Computed values

According to PBEsol, m-Hf0.5Zr0.5O2 (space group P21/c) with substitutional Al at 6.25% and Ge at 3.12% of cation sites plus charge-compensating vacancies at 1.56% of O sites (zero stress, one Zr15Hf14Al2GeO63 special quasirandom structure (SQS)) (remark: not checked against measurements) has a mean optical permittivity of 5.00.

At the r²SCAN+rVV10 level, nitrogen-doped t-ZrO2 (P42/nmc), anion-site dopant fraction 6.25%, compensating oxygen-vacancy fraction 3.12% of O sites (fully relaxed Zr32O58N4 supercell) (remark: not checked against measurements) shows a mean optical permittivity of 5.33.